Calculated properties

formula & space group & system & method & remark & result \\
\hline
wurtzite AlN & P63mc & W on Al's site, in its lowest form at each charge & HSE06 & not checked against measurements & thermodynamic transition level ε(+2/+1) relative to the valence band maximum at a hydrostatic volumetric strain of -1.5% 2.250 eV; thermodynamic transition level ε(+2/+1) relative to the valence band maximum at a hydrostatic volumetric strain of +1.5% 2.258 eV; ε(+2/+1) − E$_{VBM}$ at -2% biaxial (001) strain 2.471 eV; ε(+2/+1) − E$_{VBM}$ at +2% biaxial (001) strain 2.059 eV; defect level E(+2/+1) − E$_v$ in the most stable orientation, uniaxially stressed along [100] to -1% strain 2.306 eV; defect level E(+2/+1) − E$_v$ in the most stable orientation, uniaxially stressed along [100] to +1% strain 2.229 eV \\
monoclinic ZrO$_2$ & P2$_1$/c, monoclinic & complex formed by oxygen-site chlorine and interstitial hydrogen, in its lowest form at each charge & HSE06 & not checked against measurements & thermodynamic transition level ε(+2/0) relative to the valence band maximum at a hydrostatic volumetric strain of -1.5% 3.853 eV; thermodynamic transition level ε(+2/0) relative to the valence band maximum at a hydrostatic volumetric strain of +1.5% 3.859 eV; ε(+2/0) − E$_{VBM}$ at -2% biaxial (001) strain 3.857 eV; ε(+2/0) − E$_{VBM}$ at +2% biaxial (001) strain 3.863 eV; (+2/0) charge transition level above the VBM at -1% strain under uniaxial stress along [100] 3.873 eV; (+2/0) charge transition level above the VBM at +1% strain under uniaxial stress along [100] 3.812 eV \\
monoclinic HfO$_2$ & - & hafnium-site silicon, in its lowest form at each charge & HSE06 & the supercell may bias an open shell's anisotropy; not checked against measurements & thermodynamic transition level ε(0/-1) relative to the valence band maximum at a hydrostatic volumetric strain of -1.5% 4.806 eV; thermodynamic transition level ε(0/-1) relative to the valence band maximum at a hydrostatic volumetric strain of +1.5% 4.646 eV; ε(0/-1) − E$_{VBM}$ at +2% biaxial (001) strain 4.532 eV; (0/-1) charge transition level above the VBM at -1% strain under uniaxial stress along [100] 4.758 eV; (0/-1) charge transition level above the VBM at +1% strain under uniaxial stress along [100] 4.679 eV \\
InGaZnO4 & P2/m & N on O's site next to a vacancy of In, with its cations ordered, in its lowest form at each charge & HSE06 & the supercell may bias an open shell's anisotropy; its two charges lie on unlike sites or axes; not checked against measurements & thermodynamic transition level ε(+1/0) relative to the valence band maximum at a hydrostatic volumetric strain of -1.5% 2.327 eV; ε(+1/0) − E$_{VBM}$ at +2% biaxial (001) strain 2.270 eV; (+1/0) charge transition level above the VBM at +1% strain under uniaxial stress along [100] 2.347 eV \\
bixbyite In$_2$O$_3$ & - & oxygen self-interstitial, in its lowest form at each charge & HSE06 & the supercell may bias an open shell's anisotropy; not checked against measurements & thermodynamic transition level ε(+1/0) relative to the valence band maximum at a hydrostatic volumetric strain of -1.5% 1.003 eV; thermodynamic transition level ε(+1/0) relative to the valence band maximum at a hydrostatic volumetric strain of +1.5% 1.052 eV; ε(+1/0) − E$_{VBM}$ at -2% (001) biaxial strain, lowest-energy orientation 0.985 eV; ε(+1/0) − E$_{VBM}$ at +2% (001) biaxial strain, lowest-energy orientation 1.042 eV; defect level E(+1/0) − E$_v$ in the most stable orientation, uniaxially stressed along [110] to -1% strain 1.021 eV; defect level E(+1/0) − E$_v$ in the most stable orientation, uniaxially stressed along [110] to +1% strain 1.036 eV \\
cubic Y$_2$O$_3$ & - & oxygen–yttrium divacancy, in its lowest form at each charge & HSE06 & the supercell may bias an open shell's anisotropy; not checked against measurements & thermodynamic transition level ε(-2/-3) relative to the valence band maximum at a hydrostatic volumetric strain of -1.5% 5.482 eV; thermodynamic transition level ε(-2/-3) relative to the valence band maximum at a hydrostatic volumetric strain of +1.5% 5.374 eV; ε(-2/-3) − E$_{VBM}$ at -2% (001) biaxial strain, lowest-energy orientation 5.477 eV; ε(-2/-3) − E$_{VBM}$ at +2% (001) biaxial strain, lowest-energy orientation 5.333 eV; defect level E(-2/-3) − E$_v$ in the most stable orientation, uniaxially stressed along [110] to -1% strain 5.429 eV; defect level E(-2/-3) − E$_v$ in the most stable orientation, uniaxially stressed along [110] to +1% strain 5.390 eV \\
beta-Ga$_2$O$_3$ & C2/m, monoclinic & gallium-site cobalt, in its lowest form at each charge & HSE06 & the spin is unsure; the supercell may bias an open shell's anisotropy; a doubtful electronic state; not checked against measurements & thermodynamic transition level ε(0/-1) relative to the valence band maximum at a hydrostatic volumetric strain of -1.5% 2.620 eV; thermodynamic transition level ε(0/-1) relative to the valence band maximum at a hydrostatic volumetric strain of +1.5% 2.353 eV; ε(0/-1) − E$_{VBM}$ at -2% biaxial (001) strain 2.753 eV; ε(0/-1) − E$_{VBM}$ at +2% biaxial (001) strain 2.113 eV; (0/-1) charge transition level above the VBM at -1% strain under uniaxial stress along [100] 2.511 eV; (0/-1) charge transition level above the VBM at +1% strain under uniaxial stress along [100] 2.455 eV \\
wurtzite GaN & P6$_3$mc, hexagonal & complex formed by gallium-site germanium and interstitial fluorine, in its lowest form at each charge & HSE06 & the pair may not be bound; not checked against measurements & thermodynamic transition level ε(+2/0) relative to the valence band maximum at a hydrostatic volumetric strain of -1.5% 0.170 eV; thermodynamic transition level ε(+2/0) relative to the valence band maximum at a hydrostatic volumetric strain of +1.5% 0.263 eV; ε(+2/0) − E$_{VBM}$ at -2% biaxial (001) strain 0.204 eV; ε(+2/0) − E$_{VBM}$ at +2% biaxial (001) strain 0.112 eV; defect level E(+2/0) − E$_v$ in the most stable orientation, uniaxially stressed along [100] to -1% strain 0.182 eV; defect level E(+2/0) − E$_v$ in the most stable orientation, uniaxially stressed along [100] to +1% strain 0.191 eV \\